MACE-MPA-0 (machine-learned potential) gives a sheet of SbGaSe2Te (space group R3m) (3 layers) (remark: doubtful: it includes the strain energy of another functional's geometry) a cleavage energy of -0.02 J/m2.